Within MACE-MPA-0 (machine-learned potential), Hf₄N (space group #64) is found to have a ΔE_f of -0.79 eV atom⁻¹. MoCo₃Si₅ (space group #119) was studied in DFT (LDA), where its ΔE_f equals -0.53 eV atom⁻¹. Sb₄SSeTe₄ (space group #160) was studied in r²SCAN+rVV10, where its ΔE_f equals -0.18 eV atom⁻¹. Within vdW-DF-cx, TaW₂Ge (space group #40) (remark: doubtful: it includes the strain energy of another functional's geometry) is found to have a ΔE_f of -0.01 eV atom⁻¹. Within SevenNet-l3i5 (machine-learned potential), cadmium metastannate (space group #148) (R3̄ ordered phase, 62% dissimilar pairs) is found to have a ΔE_f of -1.30 eV atom⁻¹. FePtSe (space group #164) was studied in rSCAN (remark: doubtful: it includes the strain energy of another functional's geometry), where its ΔE_f equals -0.08 eV atom⁻¹. Ag₂GeSiTe₄ (space group #42) was studied in PBEsol+D3(BJ) (remark: doubtful: it includes the strain energy of another functional's geometry), where its ΔE_f equals 0.12 eV atom⁻¹. Bi₃SbTe₆ (space group #160) was studied in rev-vdW-DF2, where its ΔE_f equals -0.20 eV atom⁻¹. TiRu₂Ni (space group #123) was studied in DFT-PBEsol, where its ΔE_f equals -0.30 eV atom⁻¹. Within LAK, K₂CaBr₄ (space group #139) is found to have a ΔE_f of -2.20 eV atom⁻¹. Within SCAN, BaAu₂HfS₄ (space group #23) (remark: doubtful: it includes the strain energy of another functional's geometry) is found to have a ΔE_f of -1.31 eV atom⁻¹. Within PET-MAD-S 1.6 (machine-learned potential), Cu2In3Sn2 (space group C2/m) is found to have a ΔE_f of 0.09 eV atom⁻¹. AlB₂N₂P (space group #44) was studied in DFT-HSE06, where its ΔE_f equals -0.59 eV atom⁻¹. MoIr₃Co₂ (space group #12) was studied in DFT-HSE06 (remark: doubtful), where its ΔE_f equals -0.03 eV atom⁻¹. SNAS (Sr₃Al₃Si₂NbO₁₄) was studied in optB88-vdW (remark: doubtful: it includes the strain energy of another functional's geometry), where its ΔE_f equals -3.36 eV atom⁻¹. Within DFT-HSE06, PbSn₂MgS₄ (space group #10) (remark: doubtful: it includes the strain energy of another functional's geometry) is found to have a ΔE_f of -0.62 eV atom⁻¹.